Computed values

When a neutral Gd vacancy in CsGdS2 [P63/mmc] (32-atom cell) is calculated with HSE06 (remark: doubtful: the run may have ended in a false, metastable or unconverged electronic or spin state), the total magnetization of the cell is 46 Bohr magnetons.
When the Mg_{In} defect in Ca1 F6 Ga1 In1 [No. 149] (25% Mg) is calculated with mBEEF, the total magnetization of the cell is 1 Bohr magnetons.